First-principles data

* single Ga_Al defect in the first atomic layer of NiAl(110) (Al/Ni termination): rev-vdW-DF2 (remark: this method missed its lab check on pure metals) substitution energy (Ga taken from gaseous GaH3 minus 3/2 H2, Al returned to solid Al) -1.29 eV, segregation energy (from the like site 4.2 Å deep, negative if this site is favored) -0.38 eV
* gas-phase reaction Al(CH3CH(CH2)CH3)2(EtCp) → Al(CH3CH(CH2)CH3)(EtCp)(CH3) + CH3CHCH2: r2SCAN-D4//PBE0-D3(BJ) (remark: not checked against measurements) reaction enthalpy at 298 K 80.5 kJ/mol
* GaN (P63mc) with Be on 6.25% of the Ga sites (2.7×10²¹ cm⁻³), periodic array of neutral dopants, at the undoped r2SCAN lattice: r²SCAN (remark: the same calculation in HSE06 missed its lab check) change from spin-orbit coupling in the optical effective mass (undoped host with as many holes in rigid bands) 0.0 %
* Sc2C (P-3m1): rev-vdW-DF2 volume 17.7 Å³ per atom